Calculated properties

With PBE0-D3(BJ)//ωB97X-D3(BJ), we obtain for the electron-induced dipolar dissociation of gaseous ZnClBr into Cl⁻ and ZnBr⁺ (remark: not checked against measurements) a thermochemical reaction threshold ΔE(0 K) of 9.49 eV.

With PBE0-D3(BJ)//ωB97X-D3(BJ), we obtain for the gas-phase dissociative ionization e⁻ + Hf(NMe2)3(OiPr) → Hf(NMe2)3 + OiPr⁺ (rearranged) + 2 e⁻ (remark: not checked against measurements) a thermochemical reaction threshold ΔE(0 K) of 10.82 eV.

With r²SCAN-D4//ωB97X-D3(BJ), we obtain for dissociative electron ionisation of an isolated MoF₃ molecule giving neutral MoF₂, F⁺ and 2 outgoing electrons (remark: not checked against measurements) a thermochemical reaction threshold ΔE(0 K) of 23.00 eV.

With PBE0-D3(BJ)//ωB97X-D3(BJ), we obtain for the gas-phase dissociative ionization e⁻ + Sn(iPr)(NMe2)2 → Sn(NMe2)2 + iPr⁺ + 2 e⁻ (remark: not checked against measurements) a thermochemical reaction threshold ΔE(0 K) of 8.01 eV.

Calculations on the gas-phase dissociative ionization e⁻ + TaEtCl → TaEt + Cl⁺ + 2 e⁻ with B2GP-PLYP-D3(BJ)//ωB97X-D3(BJ) (remark: not checked against measurements; a ground state's spin is unsure) yield a thermochemical reaction threshold ΔE(0 K) of 18.09 eV.

With r²SCAN-D4//ωB97X-D3(BJ), we obtain for the gas-phase dissociative electron attachment e⁻ + IrH2F2 → IrHF2⁻ + H (remark: not checked against measurements) a thermochemical reaction threshold ΔE(0 K) of 0.35 eV.

With PBE0-D3(BJ)//ωB97X-D3(BJ), we obtain for the gas-phase dissociative electron attachment e⁻ + (SiMe2OMe)2O → CH3OSi(CH3)OSi(CH3)2OCH3 + CH3⁻ (parent molecule: 1,3-dimethoxytetramethyldisiloxane) (remark: not checked against measurements) a thermochemical reaction threshold ΔE(0 K) of 3.98 eV.

Calculations on the gas-phase dissociative electron attachment e⁻ + Zr(NEt2)4 → Zr(NEt2)3 + NEt2⁻ with r²SCAN-D4//ωB97X-D3(BJ) (remark: not checked against measurements) yield a thermochemical reaction threshold ΔE(0 K) of 2.86 eV.

With r²SCAN-D4//ωB97X-D3(BJ), we obtain for dissociative electron attachment to gas-phase HfH₃(SH) yielding rearranged HfH₂(SH)⁻ and H (remark: not checked against measurements) a thermochemical reaction threshold ΔE(0 K) of -0.11 eV.

With B2GP-PLYP-D3(BJ)//ωB97X-D3(BJ), we obtain for the I-loss channel forming LaI(OH)⁻ in DEA to gaseous LaI₂(OH) (remark: not checked against measurements) a thermochemical reaction threshold ΔE(0 K) of 2.96 eV.

With PBE0-D3(BJ)//ωB97X-D3(BJ), we obtain for the gas-phase electron-impact dissociative ionization e + H₂Se → SeH⁺ + H + 2e (remark: not checked against measurements) a thermochemical reaction threshold ΔE(0 K) of 13.01 eV.

With PBE0-D3(BJ)//ωB97X-D3(BJ), we obtain for the gas-phase dissociative ionization e⁻ + PHF2 → PHF⁺ + F + 2 e⁻ (remark: not checked against measurements) a thermochemical reaction threshold ΔE(0 K) of 14.55 eV.

With r²SCAN-D4//ωB97X-D3(BJ), we obtain for the gas-phase ion-pair formation e⁻ + CoCl2(NH2) → CoCl2⁻ + NH2⁺ + e⁻ (remark: not checked against measurements) a thermochemical reaction threshold ΔE(0 K) of 10.49 eV.

Calculations on the gas-phase dissociative ionization e⁻ + GaMe2(NEt2) → GaMe2⁺ + NEt2 + 2 e⁻ with PBE0-D3(BJ)//ωB97X-D3(BJ) (remark: not checked against measurements) yield a thermochemical reaction threshold ΔE(0 K) of 9.13 eV.

Calculations on the gas-phase dissociative ionization e⁻ + AlF2Cl → AlF2 + Cl⁺ + 2 e⁻ with CCSD(T)//ωB97X-D3(BJ) (remark: not checked against measurements) yield a thermochemical reaction threshold ΔE(0 K) of 17.90 eV.

Calculations on the electron-induced dipolar dissociation of gaseous WFCl₄ into F⁻ and WCl₄⁺ with r²SCAN-D4//ωB97X-D3(BJ) (remark: not checked against measurements) yield a thermochemical reaction threshold ΔE(0 K) of 9.17 eV.

Calculations on Cl⁻ production by DEA to gas-phase MoOClI with MoOI as the neutral fragment with ωB97M-V//ωB97X-D3(BJ) (remark: not checked against measurements) yield a thermochemical reaction threshold ΔE(0 K) of 0.86 eV.

With B2GP-PLYP-D3(BJ)//ωB97X-D3(BJ), we obtain for the gas-phase dissociative ionization e⁻ + MoMe2 → MoMe + CH3⁺ + 2 e⁻ (remark: not checked against measurements) a thermochemical reaction threshold ΔE(0 K) of 12.10 eV.

With r²SCAN-D4//ωB97X-D3(BJ), we obtain for the gas-phase ion-pair formation e⁻ + Ir(allyl)(CO)3 → Ir(CO)3⁻ + allyl⁺ + e⁻ (remark: not checked against measurements) a thermochemical reaction threshold ΔE(0 K) of 8.21 eV.

With PBE0-D3(BJ)//ωB97X-D3(BJ), we obtain for the gas-phase dissociative ionization e⁻ + As(tBu) → As⁺ + tBu + 2 e⁻ (remark: not checked against measurements; an atom's spin-orbit lowering may be too small) a thermochemical reaction threshold ΔE(0 K) of 11.85 eV.

Calculations on the electron-induced dipolar dissociation of gaseous SeO₂Cl into Cl⁻ and SeO₂⁺ with r²SCAN-D4//ωB97X-D3(BJ) (remark: not checked against measurements) yield a thermochemical reaction threshold ΔE(0 K) of 8.85 eV.

With ωB97M-V//ωB97X-D3(BJ), we obtain for the gas-phase dissociative electron attachment e⁻ + AlMe3(AsH3) → AlMe2(AsH3)⁻ + CH3 (remark: not checked against measurements) a thermochemical reaction threshold ΔE(0 K) of 2.90 eV.

Calculations on the O-loss channel forming MoOF₂⁻ in DEA to gaseous MoO₂F₂ with CCSD(T)//ωB97X-D3(BJ) (remark: not checked against measurements; some of this molecule's thresholds have a large triples correction) yield a thermochemical reaction threshold ΔE(0 K) of 4.69 eV.

With r²SCAN-D4//ωB97X-D3(BJ), we obtain for the gas-phase electron-impact dissociative ionization e + SnF(OH) → Sn(OH)⁺ + F + 2e (remark: not checked against measurements) a thermochemical reaction threshold ΔE(0 K) of 12.13 eV.